CuAu-ordered GaAlN₂, +2.25% shear, axes [100] and [001] by AM05 → calculated band gap 2.80 eV